First-principles data

Formula  Space group  Functional  Result
tetragonal Mg2Pt9Au  P4/mmm  DFT (r2SCAN)  ⟨V_Bader⟩(Mg) 4.9 Å³; ⟨V_Bader⟩(Pt) 17.7 Å³; ⟨V_Bader⟩(Au) 15.6 Å³
rhombohedral Na3P4  R-3c  DFT (r2SCAN)  ⟨V_Bader⟩(Na) 10.8 Å³; ⟨V_Bader⟩(P) 32.1 Å³